Simulation summary

CaAl2B28 in P1; DFT-r2SCAN; mean electron effective mass: 0.93 electron masses
Cs3Cd2Br5Cl2 in I4/mmm; r2SCAN+rVV10; mean electron effective mass: 0.42 electron masses
Cs3Ag2O4 in Cmcm, No. 63; DFT-r2SCAN; mean electron effective mass: 23.00 electron masses
Mn3O4F2 in Cm; r2SCAN+U; mean electron effective mass: 4.80 electron masses
Sr3ZnRu2O9 in P21/c, No. 14; DFT-r2SCAN; mean electron effective mass: 5.90 electron masses
Rb3Y(AsO4)2 in P-3m1, No. 164; DFT-r2SCAN; mean electron effective mass: 0.46 electron masses
Ni3Ti3Te2O16 in Cm, No. 8; r2SCAN+U; mean electron effective mass: 3.50 electron masses
LaMnCrO6 in P-31c; r2SCAN+U; mean electron effective mass: 2.60 electron masses
InPS4 in P21/c, No. 14; r2SCAN+rVV10; mean electron effective mass: 0.75 electron masses
Sr4N2ClF in R-3m, No. 166; DFT-r2SCAN; mean electron effective mass: 0.43 electron masses
Ba2As2S5 in Pca21, No. 29; r2SCAN+rVV10; mean electron effective mass: 0.44 electron masses
C8H18Cu2I2N2 in P21/c; r2SCAN+rVV10; mean electron effective mass: 1.20 electron masses
Rb3Y3PuO8 in R-3m, No. 166; DFT-r2SCAN; mean electron effective mass: 7.50 electron masses
C24H30Cl2N2O6 in P-1, No. 2; r2SCAN+rVV10; mean electron effective mass: 4.30 electron masses
Pb2V3O9 in P1, No. 1; r2SCAN+U; mean electron effective mass: 4.10 electron masses
KScS2 in R-3m; DFT-r2SCAN; mean electron effective mass: 0.76 electron masses
PrBiO2Cl2 in P4mm, No. 99; DFT-r2SCAN; mean electron effective mass: 0.35 electron masses
GdYO2Se in P3m1, No. 156; DFT-r2SCAN; mean electron effective mass: 0.86 electron masses
Cs2MgFe(CN)6 in Fm-3m, No. 225; DFT-r2SCAN; mean electron effective mass: 2.30 electron masses
AcMo3(BO3)4 in R32, No. 155; r2SCAN+U; mean electron effective mass: 10.00 electron masses
YCu7O12 in Im-3, No. 204; DFT-r2SCAN; mean electron effective mass: 1.60 electron masses
C36H20N10O10Pb2 in P-1, No. 2; r2SCAN+rVV10; mean electron effective mass: 4.80 electron masses
Bi2GaSe4Cl in C2/m; r2SCAN+rVV10; mean electron effective mass: 0.27 electron masses
CuPdCl6 in C2/m, No. 12; r2SCAN+rVV10; mean electron effective mass: 4.80 electron masses
Lu(IO3)3 in P21/c, No. 14; DFT-r2SCAN; mean electron effective mass: 3.20 electron masses
SnSiS3 in P21/c, No. 14; r2SCAN+rVV10; mean electron effective mass: 0.86 electron masses
Li2AcUF8 in I-4; r2SCAN+U; mean electron effective mass: 0.63 electron masses
Rb4CePm3S8 in R-3m, No. 166; r2SCAN+rVV10; mean electron effective mass: 0.65 electron masses
Li4PbTiO6 in C2, No. 5; DFT-r2SCAN; mean electron effective mass: 1.00 electron masses
BaWO4 in P21/c, No. 14; DFT-r2SCAN; mean electron effective mass: 5.70 electron masses
BaIr4Se8 in C2/m, No. 12; DFT-r2SCAN; mean electron effective mass: 1.00 electron masses
Hg2ZnS3 in Cmc21, No. 36; DFT-r2SCAN; mean electron effective mass: 0.09 electron masses